Task: estimate the r²SCAN + SOC result for MgZnS2 [Cm].
Answer: SOC-induced split-off energy of the valence band 0.066 eV, SOC-induced valence-band spin splitting 0.00 meV, valence-band spin-splitting constant 0.07 eV Å and spin splitting Δ<sub>CB</sub> 0.00 meV

Q: What does r²SCAN + SOC give for Cd<sub>2</sub>SnCl<sub>8</sub> (cadmium tin chloride) [I-42m]?
A: The SOC-induced split-off energy of the valence band is 0.092 eV, the SOC-induced valence-band spin splitting is 0.00 meV and the spin splitting Δ<sub>CB</sub> is 0.00 meV.